Calculated properties

Compound, System, Theory, Remark, Mean energy of the lowest minority-spin Mn d level in the conduction band (above the valence band edge) [eV], Bottom of the lowest minority-spin Mn d level in the conduction band (above the valence band edge) [eV], Top of the lowest minority-spin Mn d level in the conduction band (above the valence band edge) [eV], Filling of the lowest minority-spin Mn d level in the conduction band [%], Share on Mn of the lowest minority-spin Mn d level in the conduction band [%]
"Mn-substituted SnO₂ (P42/mnm, Sn-site dopant fraction x = 4.17%, N_Mn = 1.1×10²¹ cm⁻³)", "periodic charge-neutral doping, pristine r2SCAN lattice constants, SOC not included", TASK on r2SCAN geometries, not checked against measurements, 3.59, 3.32, 3.77, 0.0, 87
"Mn-substituted SiGe (F-43m, Ge-site dopant fraction 6.25%, dopant concentration 1.5×10²¹ cm⁻³)", "periodically doped ordered alloy, neutral impurities, r2SCAN cell parameters from before doping, excluding SOC", HSE06 on r2SCAN geometries, not checked against measurements; its carriers are neither clearly free nor bound; the valence band edge is ill-defined, 1.59, 1.59, 1.59, 0.0, 50